First-principles data

MnReF6 (R-3) by r2SCAN+U -> mass density 5.22 g/cc
NiMnWO6 (P-31c) by PBE -> mass density 6.98 g/cc, cohesive energy of the solid 5.60 eV/atom
Cs2SrCaCl6 (Fm-3m) by r2SCAN+rVV10 -> mass density 3.04 g/cc, formation energy ΔE_cp relative to the most competing phases 17 meV/atom, cohesive energy of the solid 4.04 eV/atom
A15 Nb3Os (Pm-3n) by PBE -> mass density 11.33 g/cc, formation energy ΔE_cp relative to the most competing phases -105 meV/atom, cohesive energy of the solid 7.61 eV/atom, electronic DOS g(E_F) 0.72 per eV per atom [experiment: density 11.59 g/cm³]
Li3Ni2FeO6 (C2/m) by r²SCAN -> mass density 4.68 g/cc, formation energy ΔE_cp relative to the most competing phases 32 meV/atom, cohesive energy of the solid 4.62 eV/atom, electronic DOS g(E_F) 0.23 per eV per atom
CrV2O4(O2) (Pc) by r2SCAN+U -> mass density 4.94 g/cc, formation energy ΔE_cp relative to the most competing phases 527 meV/atom
Sc2PdSi2 (P4/mbm) by r²SCAN -> mass density 4.96 g/cc, formation energy ΔE_cp relative to the most competing phases 18 meV/atom, cohesive energy of the solid 5.25 eV/atom, electronic DOS g(E_F) 0.50 per eV per atom
PbFCl-type lanthanum fluoroselenide by r²SCAN -> mass density 6.35 g/cc, formation energy ΔE_cp relative to the most competing phases 8 meV/atom, cohesive energy of the solid 5.78 eV/atom